Calculated properties

compound, symmetry, theory, volume per atom [Å^3/atom]
MgAg5Al4, P4/mmm, r²SCAN-L, 17.0
La3RhTe2, I4/mmm, DFT-PBEsol, 30.7